Simulation summary

alpha-Al2O3 (R-3c), C on Al's site next to C on Al's site, charge +3, spin 1/2, about C1 symmetry, nucleus: O with 4 Al at 1.87 to 2.05 Å, 2.47 Å from the atom with the most spin
functional: HSE06 hybrid DFT
¹⁷O HFC principal value Aii (lowest in magnitude): 4.45 MHz
intermediate-magnitude principal value of the ¹⁷O hyperfine tensor: 4.55 MHz
¹⁷O HFC principal value Aii (greatest in magnitude): -64.7 MHz
core spin-polarisation contribution to A_iso(¹⁷O): 19.1 MHz

monoclinic zirconium dioxide (P21/c), oxygen-site sulfur, charge -1, spin 1/2, on the O site with 3 Zr at a mean 2.09 Å, about C1 symmetry, nucleus: O with 4 Zr at 2.15 to 2.28 Å, 3.82 Å from the atom with the most spin
functional: HSE06 hybrid DFT
¹⁷O HFC principal value Aii (lowest in magnitude): 1.63 MHz
intermediate-magnitude principal value of the ¹⁷O hyperfine tensor: 1.79 MHz
¹⁷O HFC principal value Aii (greatest in magnitude): -4.86 MHz
core spin-polarisation contribution to A_iso(¹⁷O): 1.36 MHz

o-hafnia (Pca21), hafnium-site silicon neighboring an oxygen interstitial, charge -1, spin 1/2, about C1 symmetry, nucleus: O with 3 Hf at 2.03 to 2.14 Å, 4.55 Å from the atom with the most spin
functional: HSE06 hybrid DFT
remark: this charge is never the stable one; the electron may be partly the host's own
¹⁷O HFC principal value Aii (lowest in magnitude): -1.36 MHz
intermediate-magnitude principal value of the ¹⁷O hyperfine tensor: -1.40 MHz
¹⁷O HFC principal value Aii (greatest in magnitude): -10.5 MHz
core spin-polarisation contribution to A_iso(¹⁷O): 2.37 MHz

β-Ga2O3 (C2/m), Mg on Ga's site next to N on O's site, charge +3, spin 1/2, on the O site with 3 Ga at a mean 1.91 Å and the Ga site with 6 O at a mean 2.00 Å, about C1 symmetry, nucleus: O with 1 N at 1.34 Å and 2 Ga at 2.03 to 2.25 Å, 1.34 Å from the atom with the most spin
functional: HSE06 hybrid DFT
¹⁷O HFC principal value Aii (lowest in magnitude): 10.4 MHz
intermediate-magnitude principal value of the ¹⁷O hyperfine tensor: 13.1 MHz
¹⁷O HFC principal value Aii (greatest in magnitude): -67.8 MHz
core spin-polarisation contribution to A_iso(¹⁷O): 19.7 MHz